Calculated properties

1. CsSnFBr2 in P21/m: HISS+SOC calculated minimum vertical band gap 3.943 eV
2. TaSi7C8 in R3m, N substituting for C (site 7 of 8), 12.5% N: r2SCAN+SOC DOS within ~0.4 eV of EF 0.104 states/eV per atom
3. F₂HfO₆P₂ in P3̄m1: rVV10 average volume per atom 13.8 Å^3/atom
4. Hf₂N₄TiV in R3̄m, O_{N} (next to 3 Hf and 3 V), x_O = 25%: r²SCAN (remark: doubtful: the run may have ended in a false, metastable or unconverged electronic or spin state) DOS within ~0.4 eV of EF 0.504 states/eV per atom, net spin magnetization integrated over the cell 0.001 Bohr magnetons, maximum site-projected spin moment 0.000 Bohr magnetons